* Sn4Mg4Te3Se5 (#35): r²SCAN+rVV10 ΔEf -0.73 eV per atom
* Cu2CdS4 (#88): GGA-PBEsol ΔEf -0.16 eV per atom
* RbSeO2F (P21/m): DFT-LDA (remark: doubtful: it includes the strain energy of another functional's geometry) ΔEf -1.57 eV per atom
* SnV2Te4 (#12): PET-OMat-S (machine-learned potential) ΔEf -0.28 eV per atom
* Zr3Mo3Ge2Si (#189): MACE-MPA-0 (machine-learned potential) ΔEf -0.68 eV per atom
* TiRh2Al (#225): RPA@PBEsol (remark: doubtful: it includes the strain energy of another functional's geometry) ΔEf -0.99 eV per atom
* Na3VTe4 (R3m): GGA-PBEsol ΔEf -0.53 eV per atom
* Ta2CoSi2 (#127): GGA-PBEsol ΔEf -0.54 eV per atom